Simulation summary

Compound  Functional  Remark  Adsorption energy referenced to the free atom, for the incorporated or reconstructed state [eV]
single Mo adatom on the Al_0.75Ge_0.25 top layer of Al(111)  r²SCAN+rVV10  this method missed its lab check on metal adatoms; functionals disagree on its spin; the added element's arrangement is assumed; one such structure, met by chance  -5.815